{"compound": "tungsten monocarbide (WC)", "space_group": "P6̄m2, No. 187", "system": "interstitial He diffusion", "method": "RPBE on rescaled r2SCAN geometries", "remark": "not checked against measurements", "classical migration barrier in the [001] direction (no zero-point correction) [eV]": 0.87, "ZPE-corrected migration barrier in the [001] direction (ZPE from r2SCAN) [eV]": 0.87}
{"compound": "dititanium nitride (Ti₂N)", "space_group": "P4₂/mnm, No. 136", "system": "interstitial I diffusion", "method": "DFT-r2SCAN", "remark": "not checked against measurements; the lowest interstitial has a host atom off its site, which may take a high barrier to reach; in the undisturbed crystal it would dissolve less, bind to vacancies more strongly and perhaps move faster; the small cell strains the interstitial, raising its energy; the small cell strains the saddle, raising its energy; reaching this path from the most stable site may cost more", "classical migration barrier in the [001] direction (no zero-point correction) [eV]": 0.53, "energy barrier to diffusion along [001] with zero-point correction [eV]": 0.52}